[HSE06 ΔSCF on r2SCAN geometries] non-crystalline InGaZnO₄ formed by cooling at 3 kelvin per picosecond, random atom, pristine structure (remark: not checked against measurements; a learned potential made the glass): site-averaged In 3d CLS (16 sites, site BE minus mean In BE in the defect-free film) = -0.08 eV, In 3d chemical shift with respect to the average In 3d binding energy in the defect-free film, lowest of 16 sites = -0.63 eV, In 3d BE shift vs. the defect-free film's In mean (highest of 16 sites) = 0.39 eV, dispersion (1 s.d.) of indium 3d core-level shifts among 16 sites = 0.29 eV, In 3d ⟨ΔE_b⟩ over the 8 sites with bonds to 5 O (zero at the mean In binding energy of the film without defects) = 0.07 eV, In 3d ⟨ΔE_b⟩ over the 8 sites with bonds to 6 O (zero at the mean In binding energy of the film without defects) = -0.22 eV
[r2SCAN with a full core hole] non-crystalline In-Ga oxide of metal composition In:Ga = 1:2, O atom (neighbours Ga at 1.84 Å (which has 4 O), Ga at 1.87 Å (4 O), Ga at 1.88 Å (4 O)), pristine structure from quench run 1, 1 eV line broadening, absolute energy scale set by the measured peak of ZnO (remark: such values missed their lab check; a learned potential made the glass): O K-edge onset energy (σ = 0.25 Mb) = 533.23 eV, center of gravity of the O K-edge absorption from 528 to 548 eV = 539.08 eV, energy position of peak 1 of 3 in the O K-edge X-ray absorption near-edge structure = 535.0 eV, energy of the 2nd of 3 maxima in the oxygen K-edge X-ray absorption spectrum = 537.3 eV, O K-edge absorption peak energy (3rd of 3 peaks) = 544.2 eV
[HSE06 (partly with r2SCAN force constants) + T-matrix] diamond (C), barium substitutional (Ba(C)), charge state +2, 2 unpaired electrons (remark: not checked against measurements; leaves out scattering by the defect's spin or reorientation; from a small supercell, whose images affect the defect strongly): lowest resonance frequency of phonon scattering from scattering phase shifts, sharp and broad resonances alike = 3.7 THz
[r2SCAN] amorphous mixed oxide of indium, gallium and zinc in the atomic proportions 2:3:1, O atom (bonded to 3 In and 1 Ga at 1.98 to 2.47 Å), pristine, quenched model 3 (remark: such values missed their lab check; a learned potential made the glass): oxygen-17 quadrupolar coupling C_Q = 2.90 MHz, EFG tensor asymmetry = 0.50
[r2SCAN ΔSCF on HSE06 geometries] amorphous HfO₂ film on amorphous In₂O₃, O atom (bonded to 1 S at 1.64 Å and 2 Hf at 2.10 to 2.29 Å; bonded to the added S; 1.7 Å into the amorphous HfO2 from the interface) at an O vacancy with added S (charge +2; 2.6 Å into the amorphous HfO2 from the interface) in a stack (remark: atoms' shifts narrowly missed their lab check; one small model of the interface; includes a wider rearrangement of the stack): XPS binding-energy shift of O 1s from the same atom's defect-free value = 2.43 eV
[PBEsol on HSE06 geometries] 3C-CSi (F4̄3m, #216), platinum incorporated on the silicon sublattice (Pt(Si)), 3C polytype, charge +1, spin 1/2, about C1 symmetry, nucleus: Pt with 4 C at 2.01 to 2.03 Å, part of the defect and with the most spin (remark: transition-metal guests' couplings missed their lab check; much of the isotropic part may be the PAW potential's error; the orbital term is left out, and may be large): A_iso(¹⁹⁵Pt) = -228 MHz
[DD-PBE0 on HSE06 geometries] hexagonal GaN, manganese–scandium complex (Mn(Ga)–Sc(Ga)), Q = -1, S = 5/2, point group ~Cs: N↑ − N↓ summed over all Ga atoms = 0.12 electrons, N↑ − N↓ summed over all Mn atoms = 4.51 electrons, N↑ − N↓ summed over all N atoms = 0.35 electrons, N↑ − N↓ summed over all Sc atoms = 0.02 electrons
[PW6B95-D3(BJ)//ωB97X-D3(BJ)] gas-phase addition WO2Cl2 + SiCl(CH3)3 → WO(Si(CH3)3(O))Cl3 (remark: not checked against measurements): 298 K reaction enthalpy = -74.1 kJ mol⁻¹
[r2SCAN ΔSCF on r2SCAN+rVV10 geometries] Ru(0001)-p(2×2)-O (θ = 1/4, hcp sites), C atom (bonded to 3 H and C; one of 8 alike) of intact adsorbed Hf(NEt2)4, adsorbate coverage of 0.57 per nm² (remark: not checked against measurements; the hole is probably overscreened in this small cell; a charge-transfer final state, so the main line may lie higher): core-level C 1s binding-energy shift (relative to C bonded to 3 H and C in gaseous Hf(NEt2)4, after adding the adsorbate-free surface's work function) = 0.14 eV, final-state (screening) part of the C 1s shift (relative to C bonded to 3 H and C in gaseous Hf(NEt2)4, after adding the adsorbate-free surface's work function) = -1.05 eV
[HSE06 on r2SCAN geometries] amorphous mixed oxide of indium, gallium and zinc in the atomic proportions 2:1:2, In atom (bonded to 5 O; 3.70 Å from the defect) at an O vacancy (charge 0; the missing O was bonded to 2 In, 1 Ga and 1 Zn; nearest metals Zn at 1.5 Å, Ga at 1.6 Å, In at 2.7 Å, In at 2.7 Å and Zn at 3.2 Å) (remark: such values missed their lab check, which had only other elements; a learned potential made the glass): QCC C_Q for In-115 = 216 MHz
[r2SCAN] a C dangling bond (backed by three Si, a C adatom on the hollow site) near the interface of SiO2 on the polar faces of 4H-SiC (model 3), 0.5 Å into the amorphous SiO2 from interface 1, the Si face, (0001), of 4H-SiC against SiO2, total charge 0, reaction: C• + H2 → C-H + H (remark: one path at one site in one model; the same calculation in HSE06 missed its lab check): saddle-point energy relative to the neutral dangling bond and H₂ at infinite separation = 0.44 eV, ΔE of reaction, isolated reactants to isolated products = 0.00 eV
[r2SCAN + transition-state theory] amorphous indium zinc oxide (In:Zn = 1:3 in atomic ratio) with interstitial hydrogen, 153-atom cell, configuration 2 (remark: a learned potential made the glass; not checked against measurements): D_H/D_D at 100 °C = 1.3, D_H/D_D at 200 °C = 1.2
[r2SCAN with HSE06 band edges] ordered Ga₀.₇₅Al₀.₂₅P (P4̄3m, #215), silicon at an interstitial site (Siᵢ), ordered alloy (remark: a lower state may be missing; such peaks were too low in GaN): free-to-bound emission peak (radiative hole capture, initial q = +1) = 1.22 eV
[HSE06 ΔSCF on r2SCAN geometries] amorphous In-Zn oxide (In:Zn = 1:2), O atom (neighbours Zn at 1.83 Å (which has 3 O), Zn at 2.07 Å (4 O), Zn at 2.08 Å (4 O), Zn at 2.09 Å (4 O); 2.38 Å from the defect) at an O vacancy (charge +2; the missing O was bonded to 1 In and 3 Zn; nearest metals Zn at 2.1 Å, Zn at 2.3 Å, In at 2.6 Å, Zn at 2.9 Å and Zn at 2.9 Å) (remark: not checked against measurements; a learned potential made the glass; without the cell's charged background, about 0.2 eV higher per unit of positive charge): O 1s BE shift vs. mean O BE of the defect-free film = 0.60 eV
[r2SCAN] CW₂ (P3̄1m, #162), Cl bound to the W vacancy, Cl with 3 W and 5 C neighbors, host C shifted to off-lattice positions: Bader charge on Cl = -0.65 e, chlorine atomic volume V from Bader partitioning = 14.8 Å^3
[rev-vdW-DF2] reaction MoH2Cp2* → MoH2(cyclo[CCHCHCHCH])(Cp)* + H* on Si-terminated tetragonal MoSi2(112) precovered with 4.8 I per nm², slab cell with a surface area of 1.65 nm² (remark: this method missed its lab check on clean surfaces' barriers; the surface itself rearranges; the layer rearranges into a higher form than its reference, and a lower one may exist): activation energy from the adsorbed reactant = 0.90 eV, transition-state energy relative to that on the clean surface, both referenced to the gas phase = 0.09 eV
[r2SCAN] an extra Ti atom in amorphous W64B20N16, relaxed from the largest voids, mean over sites (remark: this method missed its lab check; a learned potential made the glass; the glass settled further at some sites; some hops don't start from their lowest state; single hops understate the barrier to diffusion): migration barrier of the lowest-energy single hop, relative to its starting site = 2.22 eV, E_sol(TS) of the lowest-barrier hop, ref. bulk Ti = 1.23 eV
[HISS] O vacancy with 2 added H atoms near the amorphous La₂O₃/amorphous SiO₂ interface, 1.8 Å from interface 1 on the amorphous La₂O₃ side (remark: one site in one model; the passivant doesn't stay bonded at the defect; the defect moves or rebonds away from this site; includes a wider rearrangement of the stack; an unsure charge correction; its depth differs with its charge; the same calculation in HSE06 missed its lab check): E(+4/+2) − E_V, with E_V of amorphous La₂O₃ = 3.36 eV
[harmonic transition-state theory on rev-vdW-DF2] CH₃CH₂CHC* → CH₃CHCHC* + H*, Al/Cu-terminated θ-CuAl₂(101) (remark: this method missed its lab check on barriers): log10 of the forward rate coefficient in s⁻¹ at 200 °C = 2.3, log10 of the forward rate coefficient in s⁻¹ at 300 °C = 4.2, log10 of the forward rate coefficient in s⁻¹ at 400 °C = 5.5, 300 °C reverse rate constant per site at unit coverages, log10(k/s⁻¹) = 6.2
[r2SCAN+rVV10] bilayer of SnSSe (S-Sn-Se from the bottom) on SnSSe (Se-Sn-S from the bottom) sliding from AcB CaB to AcB AbC stacking, site letters run upward through the stack, cations lowercase and anions uppercase (remark: not checked against measurements): energy per unit length of a shear soliton (FK model) = 0.765 eV/nm, tensile DW energy (FK model) = 1.249 eV/nm, tensile domain wall width (Frenkel-Kontorova model) = 5.91 nm
[DD-PBE0 on HSE06 geometries] monoclinic Ga₂O₃, beryllium incorporated on the gallium sublattice (Be(Ga)), charge 0, spin 1/2, on the Ga site with 4 O at a mean 1.84 Å, about Cs symmetry, nucleus: Ga with 4 O at 1.82 to 1.86 Å, 3.24 Å from the atom with the most spin (remark: the isotropic part lacks core polarization): A_iso(⁶⁹Ga) = -2.18 MHz, ⁶⁹Ga anisotropic hyperfine parameter b (A∥ = a + 2b) = 0.48 MHz
[rev-vdW-DF2] adsorbed CH₂N on the Al-terminated ZrAl₃(110) slab in the D0₂₃ structure (remark: this method missed its lab check): formation energy referenced to gas-phase CH₄, NH₃ and H₂ = 0.39 eV
[r2SCAN-D4/SMD//B3LYP-D4] aqueous cleavage of the Ga-O bond of Ga(OH)2(H2O)-OSn(OH)3 (a cluster model of an oxide of In, Ga, Zn or Sn, such as IGZO or ITO) by acid hydrolysis with H3O⁺, 3 extra explicit H2O, [etchant] = 1 M, hydrolysis pathway (remark: this method missed its lab check; a structure keeps a stray imaginary mode; the metal has fewer neighbors than in many solids, so may react far more easily than its film; the metal may hold too few waters; ωB97M-V's barriers on metals are below measured ones; forms with a further bridge, which can be much lower, were left out): Gibbs free energy of activation ΔG‡ at 25 °C for the greatest climb from the reactants or any previously reached minimum = 45.0 kJ mol⁻¹, log10 of the per-bond transition state theory rate in s⁻¹ at 25 °C in 1 M etchant = 4.9
[HSE06 ΔSCF on r2SCAN+rVV10 geometries] β-Si3N4(0001) with 6.0 Si-H and 6.0 NH per nm², Cl atom (bonded to Hf; one of 4 alike) of intact adsorbed HfCl4, adsorbate coverage of 0.67 per nm² (remark: its lab check passed, but had no case like this): E_B(Cl 2p3/2) (adsorbate-free surface E_vac = 0, calibrated to one experimental line) = 204.38 eV
[r2SCAN + T-matrix and Boltzmann transport] zinc-blende GeSi (F-43m), Rh on Ge's site, ordered model, neutral, 1 unpaired electron, 1e20 defects/cm³ (remark: this method missed its lab check; leaves out scattering by the defect's spin or reorientation; rough, as its electronic state depends on the k-points; the real, disordered material conducts heat much less well): lattice thermal conductivity κ_L at 200 K = 39.7 W/mK, lattice thermal conductivity κ_L at 400 K = 27.0 W/mK, lattice thermal conductivity κ_L at 600 K = 21.5 W/mK
[HSE06-D3(BJ) on r2SCAN+rVV10 geometries] single S atom on free-standing 1L h-BN with a 5-7-7-5 Stone–Wales defect, the relaxed defect's two sides differ, and one is called the upper, at its deepest site (remark: bonds of the sheet break open; new bonds form within the sheet; the atom heals the defect): calculated E_gap(Γ) for a sheet supercell of 72 atoms = 4.45 eV
[rev-vdW-DF2] TaI/Al-terminated Al₃Ta(110) with an C precoverage of 9.3 nm⁻², slab cell with a surface area of 1.4 nm² (remark: the surface itself rearranges; the layer rearranges into a lower form than its reference; the layer has a lower arrangement that the search missed; the search may have missed a lower arrangement of the layer; may include a further rebuilding of the surface): net Bader charge of the adsorbate = 0.94 e, ΔΦ (after minus before adsorption) = 0.06 eV, highest adsorbate normal-mode frequency (harmonic approximation) = 194 cm⁻¹
[HSE06 on r2SCAN+rVV10 geometries] polar orthorhombic (Pca21) ZrO2 with Mg on 3.12% of the cation sites and Ta on 6.25% of the cation sites, stress-free, one quasi-random Zr29Ta2MgO64 cell, uniform polarization reversal with the polar and spacer layers swapping roles (remark: the band's highest image may be no saddle; another path to the same state is lower): calculated VBM–CBM gap (at the transition state) = 5.81 eV
[transition-state theory on PBEsol] Al adatom on W(211) (remark: the same calculation in r2SCAN+rVV10 missed its lab check on barriers): hopping rate per path in the second easiest direction at 25 °C = 1.7e-17 s⁻¹, hopping rate per path in the second easiest direction at 100 °C = 1.6e-11 s⁻¹, hopping rate per path in the second easiest direction at 250 °C = 9.5e-05 s⁻¹, hopping rate per path in the second easiest direction at 400 °C = 0.55 s⁻¹
[PBEsol on HSE06 geometries] m-HfO₂, barium–niobium complex (Ba(Hf)–Nb(Hf)), charge 0, spin 1/2, about C1 symmetry, nucleus: Hf with 7 O at 2.00 to 2.77 Å, 2.77 Å from the atom with the most spin (remark: this charge is never the stable one): ∫(ρ↑ − ρ↓) dV over the atom's Voronoi cell = -0.005 electrons
[PBEsol] interstitial O at the coincidence interface of Al-terminated θ-CuAl2(001) with Ta-terminated WC-type TaN(0001), one solute atom per 1.08 nm², matched at 3:15 surface cells, rotated by 15°, TaN strained by 0.1% and -3.7% (remark: not checked against measurements; an idealized interface, with no sites tried inside the TaN): E_seg,min (bulk interstitial reference in CuAl₂, negative = bound) = -0.70 eV
[HSE06] interstitial H near the interface of Al2O3 on In0.5Ga0.5As(110), 6.0 Å into the amorphous Al2O3 from interface 2, the lower (110) face of In0.5Ga0.5As against Al2O3, bonded to 1 O at charge +1, bonded to 2 Al at charge -1 (remark: one site in one model; includes a wider rearrangement of the stack; its depth differs with its charge; this method missed its lab check): trap energy E_T − E_V for the +1/-1 transition, with respect to the In₀.₅Ga₀.₅As valence band = 0.16 eV, (+1/-1) charge transition level below the CBM of In₀.₅Ga₀.₅As = 0.36 eV, E(+1/-1) − E_V, with E_V of amorphous Al₂O₃ = 3.75 eV, separation between the amorphous Al₂O₃ conduction-band edge and the +1/-1 trap level, E_C − E_t = 1.69 eV